DFT results

- ordered Sc$_{0.6}$In$_{0.4}$N in No. 139: PBE bulk modulus B$_{0}$ 181 GPa
- SnGeSeTe in No. 25: LDA lowest zone-center optical phonon frequency (negative if imaginary) 29.46 cm-1
- Nb$_{2}$O$_{5}$ (niobia) in No. 139: PW91 theoretical E$_{g}$ 0.84 eV [experiment: Nb2O5 (U3O8 type): band gap = 3.3 eV]
- Ga$_{4}$N$_{3}$F$_{3}$ in No. 5: LDA theoretical smallest direct gap 1.436 eV
- Sr2HfTiO6 in Pmm2: r2SCAN longest Sr–neighbour distance in the first coordination sphere 2.998 Å
- KNbS$_{3}$ (potassium niobium sulfide) in No. 160: PBEsol volume 22.9 Å^3/atom
- LuNiFeO$_{4}$ (lutetium nickel iron oxide) in No. 160, (0001) plane strained biaxially by -1%: PET-OMat-S (machine-learned potential) strain energy 1.985 meV/atom, mean in-plane stress σ$_{∥}$ (positive = tensile) -2.616 GPa
- ZrPtSi in Pnma, +3.6% shear strain between [001] and [010]: optB88-vdW strain energy 7.036 meV/atom, τ$_{shear}$ 3.693 GPa
- intermetallic MnFe$_{2}$Al in No. 139: PBEsol (remark: doubtful: the gap is so narrow that the bands may be crossed or inverted) theoretical E$_{g}$ 0.02 eV
- ordered Ga$_{0.4}$Al$_{0.6}$As in No. 119, (001) plane strained biaxially by +1.6%: r²SCAN+D3(BJ) directionally averaged hole effective mass (harmonic mean) 0.223 m₀, strain energy 4.232 meV/atom, mean in-plane stress σ$_{∥}$ (positive = tensile) 1.845 GPa
- ordered Sc$_{0.5}$In$_{0.5}$N in No. 156: PBE average ε$_{∞}$ 6.805, long-wavelength refractive index n$_{∞}$ averaged over polarisation directions 2.609, lowest zone-center optical phonon frequency (negative if imaginary) 118.7 cm-1
- AlSe, sheet: LDA EA 4.09 eV